Simulation summary

Task: estimate the LAK on r2SCAN geometries result for an In atom (bonded to 4 O; 3.58 Å from the defect) at an O vacancy holding one H (charge +1; as H on metal; the missing O was bonded to 1 In, 1 Ga and 2 Zn; nearest metals Zn at 2.1 Å, Ga at 2.1 Å, In at 2.1 Å, Zn at 2.3 Å and Zn at 3.3 Å) in a-InGaZnO4 (remark: such values missed their lab check, which had only other elements; a learned potential made the glass).
Answer: ¹¹⁵In quadrupole coupling C_Q (eQV_zz/h) -279 MHz

Q: What does optB88-vdW//rev-vdW-DF2 give for the reaction RuCp2* → Ru(Cp)* + (Cp)* on Ru(0001) precovered with 3.8 NH per nm² (1.59 nm² cell) (remark: the same calculation in rev-vdW-DF2 missed its lab check on clean surfaces' barriers; the saddle is mainly another motion than the bond's breaking; it binds differently on the clean surface; the clean surface's value is doubtful)?
A: The ΔΔE_TS (covered − clean, each vs. gas phase) is 0.60 eV.